First-principles data

When Cd6HfO8 [No. 225] is calculated with r²SCAN, the ρ is 7.88 g/cm^3, the energy relative to the most stable decomposition products is 67 meV/atom and the crystal binding energy relative to isolated atoms is 4.07 eV atom⁻¹. We ran PBEsol on LiBiZnO2(SO4) [Pnma] and found that its ρ is 5.47 g/cm^3 and its energy relative to the most stable decomposition products is 54 meV/atom. We ran r²SCAN on SrMo2O4(AsO4)2 [P21/c] and found that its ρ is 4.33 g/cm^3, its energy relative to the most stable decomposition products is 23 meV/atom and its crystal binding energy relative to isolated atoms is 5.09 eV atom⁻¹. When MoAlB MAB phase is calculated with r2SCAN+rVV10, the ρ is 6.43 g/cm^3, the energy relative to the most stable decomposition products is -44 meV/atom, the crystal binding energy relative to isolated atoms is 5.83 eV atom⁻¹ and the density of states at the Fermi level is 0.22 per eV per atom. Experiment gives it a density of 6.373 g/cm³. We ran r2SCAN+rVV10 on LaAgTeS [No. 166] and found that its ρ is 6.09 g/cm^3, its energy relative to the most stable decomposition products is 14 meV/atom and its crystal binding energy relative to isolated atoms is 4.73 eV atom⁻¹. When LaPd5Hg2 [No. 139] is calculated with r²SCAN, the ρ is 12.24 g/cm^3, the energy relative to the most stable decomposition products is 81 meV/atom, the crystal binding energy relative to isolated atoms is 3.66 eV atom⁻¹ and the density of states at the Fermi level is 0.42 per eV per atom. When Rb7Sc6O12 [P-62m] (no spin) is calculated with r2SCAN+rVV10, the ρ is 3.69 g/cm^3, the crystal binding energy relative to isolated atoms is 5.45 eV atom⁻¹ and the density of states at the Fermi level is 0.054 per eV per atom. We ran PBEsol on ZrVSi [No. 129] and found that its ρ is 5.92 g/cm^3, its energy relative to the most stable decomposition products is -46 meV/atom and its density of states at the Fermi level is 0.49 per eV per atom. We ran r²SCAN on Ti5TaPd8 [P4mm] (no spin) and found that its ρ is 9.65 g/cm^3, its crystal binding energy relative to isolated atoms is 5.12 eV atom⁻¹ and its density of states at the Fermi level is 0.732 per eV per atom. We ran r2SCANh on ZnAl31As31Po [No. 8] and found that its ρ is 3.87 g/cm^3 and its energy relative to the most stable decomposition products is 17 meV/atom. When Pt7Ag8Sn [No. 166] is calculated with r²SCAN, the ρ is 14.88 g/cm^3, the energy relative to the most stable decomposition products is 20 meV/atom, the crystal binding energy relative to isolated atoms is 4.23 eV atom⁻¹ and the density of states at the Fermi level is 0.29 per eV per atom. When Y2Si2Sb [No. 166] is calculated with r²SCAN, the ρ is 5.10 g/cm^3, the crystal binding energy relative to isolated atoms is 4.89 eV atom⁻¹ and the density of states at the Fermi level is 0.286 per eV per atom.